With r²SCAN+rVV10 with HSE06 band edges, we obtain for tetragonal Mn$_{3}$Ga(112) deposited on monoclinic CaGa$_{4}$O$_{7}$(100) (remark: this method failed a lab check: a barrier's change between two metals on one substrate) an n-type SBH of 0.195 eV and a p-type SBH of 4.29 eV. With HSE06 with spin–orbit coupling, we obtain for the GaSb/In$_{0.25}$Al$_{0.3125}$Ga$_{0.4375}$As$_{0.5625}$Sb$_{0.4375}$ heterojunction, (001) orientation, at the in-plane lattice constant of GaSb a band offset CBM(In$_{0.25}$Al$_{0.3125}$Ga$_{0.4375}$As$_{0.5625}$Sb$_{0.4375}$) − CBM(GaSb) of -0.236 eV, a band offset VBM(GaSb) − VBM(In$_{0.25}$Al$_{0.3125}$Ga$_{0.4375}$As$_{0.5625}$Sb$_{0.4375}$) of 0.281 eV, a calculated bandgap of GaSb of 0.589 eV and a calculated bandgap of In$_{0.25}$Al$_{0.3125}$Ga$_{0.4375}$As$_{0.5625}$Sb$_{0.4375}$ of 0.634 eV. With r²SCAN+rVV10, we obtain for cubic GaP(100) deposited on rock-salt LiF(100) a work of separation of 0.390 J/m², a minimum interfacial distance of 2.18 Å and an interface dipole Δ of 1.53 eV. With r²SCAN+rVV10, we obtain for trigonal CaSb$_{2}$O$_{6}$(11$\bar{2}$0) deposited on cubic Si(111), lattice match 2 a work of separation of 3.48 J/m², a minimum interfacial distance of 1.62 Å and an interface dipole Δ of 0.742 eV. Calculations on δ-Ni$_{2}$Si(100) deposited on tetragonal Cu$_{2}$HgSiTe$_{4}$(110) with r²SCAN+rVV10 (remark: this method failed a lab check: work of separation) yield a work of separation of 1.87 J/m². Calculations on cubic RuAl(100) deposited on rhombohedral GaBO$_{3}$(10$\bar{1}$1) with r²SCAN+rVV10 (remark: this method failed a lab check: work of separation) yield a work of separation of 1.73 J/m². Calculations on fcc Rh(100) deposited on rhombohedral RbLaO$_{2}$(10$\bar{1}$4) with r²SCAN+rVV10 (remark: this method failed a lab check: work of separation) yield a work of separation of 1.22 J/m². With r²SCAN+rVV10, we obtain for orthorhombic Co$_{2}$Si(100) deposited on rhombohedral InSe(0001), lattice match 2 a minimum interfacial distance of 2.27 Å and an interface dipole Δ of -0.645 eV.